Computed values

According to r2SCAN on HSE06 geometries, Li on Ga's site next to Mn on Ga's site in wurtzite GaN [P63mc] (charge +1, spin 1/2, about Cs symmetry, nucleus: Mn with 4 N at 1.72 to 1.83 Å, part of the defect and with the most spin) (remark: not checked against measurements; the ground state is unsure; may not be the lowest state of this charge; may be spin-contaminated) has a manganese-55 quadrupolar coupling constant of 13.3 MHz.
According to DD-PBE0 on r2SCAN geometries, an extra Mg atom in hydrogenated amorphous carbon (a-C:H) with 36% H (charge +1, Fermi level at mid-gap, mean over cells' lowest sites) (remark: not checked against measurements; the glass is a bond-switching model; charge or spin leaves the guest in some cells) has a solution energy relative to an isolated Mg atom of 0.35 eV.
According to HSE06, gold incorporated on the aluminum sublattice in alpha-aluminum oxide [R-3c] (charge -1, spin 1/2, about C1 symmetry, nucleus: O with 3 Al at 1.81 to 1.93 Å and 1 Au at 2.05 Å, 2.05 Å from the atom with the most spin) has an isotropic hyperfine interaction with the oxygen-17 nucleus of -44.4 MHz, an A_dip(¹⁷O) (A∥ = A_iso + 2A_dip) of -19.7 MHz, a Voronoi atomic spin population ρ of 0.108 electrons, a spin-up minus spin-down s occupation in the atom's PAW sphere of 0.006 electrons and a p-orbital spin population in the atom's PAW sphere of 0.093 electrons.
According to harmonic transition-state theory on RPBE//rev-vdW-DF2, the reaction Ru(cymene)(tmm)* → Ru(CH2C(CH)CH2)(cymene)* + H* on Ru(0001) precovered with 5.0 O per nm² (1.59 nm² cell, cymene: p-cymene, tmm: trimethylenemethane) (remark: the barrier may be too low, as DFT didn't follow the whole path; may be too fast, as any rise to the separated fragments isn't counted; the reactant is unbound in this method, so this means little) has a log10(k1/s⁻¹), forward step, T = 200 °C of 8.3, a log10(k1/s⁻¹), forward step, T = 300 °C of 9.2 and a log10(k1/s⁻¹), forward step, T = 400 °C of 9.9.